DFT results

When HfI4/α-cristobalite SiO2(101), single-silanol density 4.9 nm⁻² (adsorbed without dissociation, 0.61/nm²) is calculated with r2SCAN+rVV10, the adsorbate net charge from Bader analysis is 0.05 e and the vacuum-level change caused by the adsorbate is 0.38 eV.
When BHF adsorbed on the Rh (211) facet is calculated with rev-vdW-DF2 (remark: some starts fell apart, so it may be short-lived), the q_ads (Bader) is 0.03 e, the ΔΦ upon adsorption (1 adsorbate per 1.07 nm²) is 0.36 eV and the ω_max of the adsorbate (harmonic) is 2391 1/cm.
We ran rev-vdW-DF2 on SiH2N(CH3)2 adsorbed on Ni/Si-terminated NiSi(010) (axes b < a < c) and found that its q_ads (Bader) is -0.22 e, its ΔΦ upon adsorption (1 adsorbate per 1.16 nm²) is -0.84 eV and its ω_max of the adsorbate (harmonic) is 3009 1/cm.
When MoCl5 adsorbed on AlN(0001), with NH2 on three in four of the top Al atoms and NH3 on the rest (coverage 1.00 per nm², intact) is calculated with r2SCAN+rVV10 (remark: the gap nearly closes, so it's sensitive to the cell and method; the slab has an unscreened polarization field; at best metastable, as a reacted form is lower in r2SCAN+rVV10), the adsorbate net charge from Bader analysis is -0.33 e, the vacuum-level change caused by the adsorbate is 0.62 eV and the adsorbate magnetic moment, Hirshfeld spin analysis, magnitude is 1.32 Bohr magnetons.
We ran r2SCAN+rVV10 on CF3COOH on 4H-polytype SiC(0001) whose top Si atoms each carry one OH (adsorbed without dissociation, 1.02/nm²) (remark: an idealized termination) and found that its adsorbate net charge from Bader analysis is -0.04 e and its vacuum-level change caused by the adsorbate is 0.61 eV.
When CH4 adsorbed on Mo(321) precovered with 5.4 C per nm² (1.11 nm² cell) is calculated with rev-vdW-DF2 (remark: the surface itself rearranges; the layer rearranges into a lower form than its reference; the layer has a lower arrangement that the search missed), the q_ads (Bader) is -0.03 e, the work function change upon adsorption, ΔΦ is -0.44 eV and the ω_max of the adsorbate (harmonic) is 3076 1/cm.
When AlMe2Cl adsorbed on bare RuAl(110) (coverage 1.00 per nm², intact) is calculated with r2SCAN+rVV10 (remark: at best metastable, as a reacted form is lower in r2SCAN+rVV10), the adsorbate net charge from Bader analysis is 0.16 e and the adsorption-induced work function change is -0.16 eV.
When XeF2 adsorbed on silicon (100)-(2×1) terminated with one Cl per dimer atom (adsorbed without dissociation, 0.85/nm²) is calculated with r2SCAN+rVV10 (remark: at best metastable, as a reacted form is lower in r2SCAN+rVV10), the adsorbate net charge from Bader analysis is -0.03 e and the vacuum-level change caused by the adsorbate is -0.09 eV.
We ran rev-vdW-DF2 on Ta(NH)F4/ε-TaN(10-11) (N-terminated surface) (remark: some starts fell apart, so it may be short-lived) and found that its q_ads (Bader) is -1.10 e, its ΔΦ upon adsorption (1 adsorbate per 1.12 nm²) is 0.83 eV and its ω_max of the adsorbate (harmonic) is 3266 1/cm.
We ran rev-vdW-DF2 on the CH2CH2CH2CH2CH ring adsorbed on the silicon-terminated (10-11) face of hexagonal MoSi2 and found that its q_ads (Bader) is -0.60 e, its ΔΦ upon adsorption (1 adsorbate per 1.07 nm²) is -0.53 eV and its ω_max of the adsorbate (harmonic) is 2999 1/cm.
When dmpd adsorbed on Ru(10-11) (dmpd: 2,4-dimethylpentadienyl) is calculated with rev-vdW-DF2, the q_ads (Bader) is -0.64 e, the ΔΦ upon adsorption (1 adsorbate per 0.93 nm²) is -1.17 eV and the ω_max of the adsorbate (harmonic) is 3051 1/cm.
We ran r2SCAN+rVV10 on PCl3 adsorbed on the hydroxylated monoclinic HfO2 (-111) surface (2.3 terminal OH/nm² and 2.3 bridging OH/nm²) (adsorbed without dissociation, 0.76/nm²) (remark: at best metastable, as a reacted form is lower in r2SCAN+rVV10) and found that its adsorbate net charge from Bader analysis is 0.00 e and its vacuum-level change caused by the adsorbate is -0.09 eV.
We ran r2SCAN+rVV10 on NH2 adsorbed on GaN(0001), with NH2 on three in four of the top Ga atoms and NH3 on the rest (coverage 0.95 per nm², intact) (remark: the slab has an unscreened polarization field) and found that its adsorbate net charge from Bader analysis is -0.06 e, its vacuum-level change caused by the adsorbate is -0.04 eV and its adsorbate magnetic moment, Hirshfeld spin analysis, magnitude is 0.89 Bohr magnetons.
When GaMe3 adsorbed on fluorinated bixbyite In2O3(111), with 10.1 F per nm² (adsorbed without dissociation, 0.56/nm²) is calculated with r2SCAN+rVV10 (remark: one of several forms of this termination; at best metastable, as a reacted form is lower in r2SCAN+rVV10; a bond of the surface opens), the adsorbate net charge from Bader analysis is 0.23 e and the vacuum-level change caused by the adsorbate is -0.17 eV.
We ran r2SCAN+rVV10 on BCl3 adsorbed on germanium (100)-(2×1) with one OH and one H on every dimer, the OH groups lined up on the same side of the row (adsorbed without dissociation, 0.78/nm²) (remark: at best metastable, as a reacted form is lower in r2SCAN+rVV10) and found that its adsorbate net charge from Bader analysis is -0.02 e and its vacuum-level change caused by the adsorbate is 0.74 eV.
When CF3C(O)CC(CF)O adsorbed on Al-terminated θ-CuAl2(001) is calculated with rev-vdW-DF2 (remark: the surface itself rearranges; some starts fell apart, so it may be short-lived), the q_ads (Bader) is -3.37 e, the ΔΦ upon adsorption (1 adsorbate per 1.83 nm²) is 0.72 eV and the ω_max of the adsorbate (harmonic) is 1521 1/cm.
We ran r2SCAN+rVV10 on MeCHO adsorbed on bare TiN(100) (coverage 0.86 per nm², intact) and found that its adsorbate net charge from Bader analysis is -0.99 e and its adsorption-induced work function change is 0.53 eV.
We ran rev-vdW-DF2 on adsorbed CH3CCCCH2 on Co/Si-terminated CoSi2(110) and found that its q_ads (Bader) is -1.99 e, its ΔΦ upon adsorption (1 adsorbate per 1.21 nm²) is -0.41 eV and its ω_max of the adsorbate (harmonic) is 3008 1/cm.
We ran r2SCAN+rVV10 on NH3 on the bare NiAl(110) surface (adsorbed without dissociation, 1.08/nm²) and found that its adsorbate net charge from Bader analysis is -0.04 e and its adsorption-induced work function change is -1.09 eV.
We ran r2SCAN+rVV10 on Mo(CO)6 adsorbed on amorphous Si3N4 with 4.3 NH2 and 4.3 NH per nm² (adsorbed without dissociation, 0.86/nm²) (remark: one small patch, and a learned potential made the glass; the surface is metastable, as it has a lower form; at best metastable, as a reacted form is lower in r2SCAN+rVV10) and found that its adsorbate net charge from Bader analysis is -0.04 e and its vacuum-level change caused by the adsorbate is 0.50 eV.
When SiClI adsorbed on the Si-terminated C54 TiSi2(111) surface is calculated with rev-vdW-DF2 (remark: some starts fell apart, so it may be short-lived), the q_ads (Bader) is -0.29 e, the ΔΦ upon adsorption (1 adsorbate per 1.36 nm²) is 0.18 eV and the ω_max of the adsorbate (harmonic) is 475 1/cm.
When SiMe3Cl adsorbed on Si0.5Ge0.5(100)-(2×1), with one Cl on each dimer atom (coverage 0.82 per nm², intact) is calculated with r2SCAN+rVV10 (remark: one random arrangement of the alloy), the adsorbate net charge from Bader analysis is 0.01 e and the vacuum-level change caused by the adsorbate is -0.12 eV.
When CHNH2 adsorbed on Si-terminated NiSi2(111) is calculated with rev-vdW-DF2, the q_ads (Bader) is -0.37 e, the ΔΦ upon adsorption (1 adsorbate per 1.15 nm²) is -0.81 eV and the ω_max of the adsorbate (harmonic) is 3506 1/cm.
We ran rev-vdW-DF2 on Mo((CH3)3CN) adsorbed on Mo/N-terminated β-Mo2N(001) (remark: the program warned about an electronic state) and found that its q_ads (Bader) is -0.35 e, its ΔΦ upon adsorption (1 adsorbate per 1.08 nm²) is -0.60 eV and its ω_max of the adsorbate (harmonic) is 3015 1/cm.
We ran rev-vdW-DF2 on cyclo[CH(SiI2)CHCHCHCH] adsorbate on the Si-terminated (10-12) surface of TaSi2 (remark: some starts fell apart, so it may be short-lived) and found that its q_ads (Bader) is -1.62 e, its ΔΦ upon adsorption (1 adsorbate per 1.53 nm²) is -0.28 eV and its ω_max of the adsorbate (harmonic) is 3126 1/cm.
We ran r2SCAN+rVV10 on N2O on pristine rutile-type TiO2(110) (adsorbed without dissociation, 0.87/nm²) and found that its adsorbate net charge from Bader analysis is 0.02 e and its vacuum-level change caused by the adsorbate is -0.29 eV.
When MoO(OH)Br2* on Si-terminated Mo3Si(110) is calculated with rev-vdW-DF2, the q_ads (Bader) is -2.15 e, the ΔΦ upon adsorption (1 adsorbate per 1.35 nm²) is 0.17 eV and the ω_max of the adsorbate (harmonic) is 3386 1/cm.
When adsorbed CH2C(CH2)NC(CH3)NC(CH2)CH2 on the Ni-terminated (100) surface of δ-Ni2Si (axis convention b < a < c) is calculated with rev-vdW-DF2, the q_ads (Bader) is -1.19 e, the ΔΦ upon adsorption (1 adsorbate per 1.57 nm²) is -0.82 eV and the ω_max of the adsorbate (harmonic) is 3126 1/cm.
When EtI adsorbed on bare W(110) (coverage 0.88 per nm², intact) is calculated with r2SCAN+rVV10 (remark: at best metastable, as a reacted form is lower in r2SCAN+rVV10), the adsorbate net charge from Bader analysis is -0.07 e and the adsorption-induced work function change is -0.99 eV.
We ran rev-vdW-DF2 on cyclo[C(CH2CH3)(O)CHCHCHCH] adsorbed on Ni(111) and found that its q_ads (Bader) is -0.76 e, its ΔΦ upon adsorption (1 adsorbate per 0.85 nm²) is -1.11 eV and its ω_max of the adsorbate (harmonic) is 3063 1/cm.
We ran r2SCAN+rVV10 on HfCl4 on fluorinated wurtzite ZnO(10-10) with 11.9 F/nm² (adsorbed without dissociation, 0.75/nm²) (remark: the surface is metastable, as it has a lower form; at best metastable, as a reacted form is lower in r2SCAN+rVV10; a bond of the surface opens) and found that its adsorbate net charge from Bader analysis is 0.08 e and its vacuum-level change caused by the adsorbate is -0.08 eV.
We ran rev-vdW-DF2 on atomic Cl adsorbed on Al/Sc-terminated Al3Sc(111) precovered with 8.6 Cl per nm² (1.16 nm² cell) and found that its q_ads (Bader) is -0.77 e, its work function change upon adsorption, ΔΦ is 0.01 eV and its ω_max of the adsorbate (harmonic) is 253 1/cm.